We ran HSE on CsRbAuCl(11-20) surface (No. 160) (7.2 Å thick film) and found that its IP is 4.69 eV.
We ran MACE-MPA-0 (machine-learned potential) on Sr3PdSn3Bi2 (No. 189) and found that its lowest zone-center optical phonon frequency (negative if imaginary) is 29.20 cm⁻¹.
When the (110) surface of La2AgP2O (C2/m) (4.0 Å film) is calculated with r2SCAN+D3(BJ), the theoretical E_gap is 0.82 eV.
We ran r²SCAN on Li_Ga in Sr2RhGa (No. 160) (1 out of 7) and found that its average DOS within approximately ±0.4 eV of the Fermi level is 0.660 states/eV per atom.
We ran HSE06+D3(BJ) on a freestanding sheet of VTaCSe2 (No. 156) (1-layer-thick film) (remark: doubtful) and found that its E_vac − E_F is 4.88 eV.
We ran r²SCAN on VW3CN3(11-20) surface (No. 156) (5.7 Å thick film) and found that its average DOS within approximately ±0.2 eV of the Fermi level is 0.497 states/eV per atom.
When SrAg2Zn2(100) surface (No. 129) (8.9 Å thick film) is calculated with HISS, the E_vac − E_F is 3.42 eV.
We ran HSE on Ge3STe2 (No. 1) and found that its theoretical maximum gap around the Fermi energy is 0.253 eV and its theoretical electronic gap between occupied and empty levels is 0.253 eV.
When Sc2Cu4AlGa5 (No. 65) is calculated with GGA-PBEsol (remark: doubtful: the cell and its end members may not have kept one structure), the E_mix (ref. ScCu2Al3 and ScCu2Ga3, both P6/mmm) is -7.979 meV atom⁻¹.
When ZrAu2Al (No. 194) is calculated with PET-OMat-S (machine-learned potential) (remark: without LO-TO splitting), the highest-frequency Γ mode without LO–TO splitting is 266 cm⁻¹.
When ScZrRuFe(110) surface (No. 216) (11.1 Å thick film) is calculated with HSE03 (remark: doubtful: it includes the strain energy of another functional's geometry), the γ_surf is 1.40 J/m2.
We ran r²SCAN on neutral Rb_Fr in FrRbMnF6 (No. 216) (36-atom supercell) and found that its theoretical maximum gap around the Fermi energy is 3.679 eV and its theoretical electronic gap between occupied and empty levels is 3.679 eV.
We ran HSE12 on the (010) surface of InAl3Sb4 (Cm) (4.4 Å film) and found that its theoretical E_gap is 2.16 eV.
We ran HSE06+D3(BJ) on a neutral F interstitial in Bi2Sb2SeTe5 (C2/m) (30-atom cell) and found that its theoretical maximum gap around the Fermi energy is 0.472 eV and its theoretical electronic gap between occupied and empty levels is 0.000 eV.
We ran r²SCAN on Sr2HfZrO6 (No. 83) (remark: doubtful: the cell and its end members may not have kept one structure) and found that its E_mix (ref. SrZrO3 and SrHfO3, both Pmc21) is 0.808 meV atom⁻¹.
We ran EAM (force field) on Ti3W3Al2 (No. 155) and found that its lowest zone-center optical phonon frequency (negative if imaginary) is 106.2 cm⁻¹.